HSE06 at r2SCAN's lattice gives B_Si-S_Si in Si (charge +1, C3v symmetry, local vibrational mode: the only one, 2-fold degenerate) a vibrational wavenumber in the harmonic approximation using a cell with 64 sites and a single k point of 702 cm-1.